DFT results

compound & symmetry & system & functional & electron work function [eV] \\
\hline
Pd$_{2}$Ta(001) slab & Cmcm & - & DFT-r2SCAN & 4.77 \\
BaCuN & C2/c & (001) surface & r2SCAN+rVV10 & 2.16 \\
Cu$_{2}$Ba$_{3}$Ge$_{2}$(001) slab & Immm & - & r2SCAN+rVV10 & 2.04 \\
Hf$_{2}$Se$_{3}$(013) slab & Fddd & - & DFT-r2SCAN & 3.75 \\
Sn$_{2}$Pd(111) slab & Fm-3m & - & DFT-PBEsol & 4.19 \\
RuNiTc$_{2}$(110) slab & Cmcm & no spin & DFT-r2SCAN & 4.80 \\
TiSi(310) slab & Pnma & - & DFT-r2SCAN & 4.44 \\
RuAuTe$_{4}$(111) slab & P2/m & - & r2SCAN+rVV10 & 4.99 \\
Pt$_{2}$Re(013) slab & Immm & - & DFT-r2SCAN & 5.60 \\
Cu$_{2}$Sr$_{3}$Ge$_{3}$(010) slab & Cmcm & - & DFT-r2SCAN & 3.08 \\
HfNi3 & I4/mmm & (116) surface, no spin & DFT-r2SCAN & 4.63 \\
Be$_{3}$Tc(0001) slab & P6$_{3}$/mmc & - & DFT-r2SCAN & 4.99 \\